DFT results

Formula; Symmetry; Theory; Cell volume per atom [A^3/atom]
intermetallic Zr₄FeNi; #97; PET-OMat-S (machine-learned potential); 18.6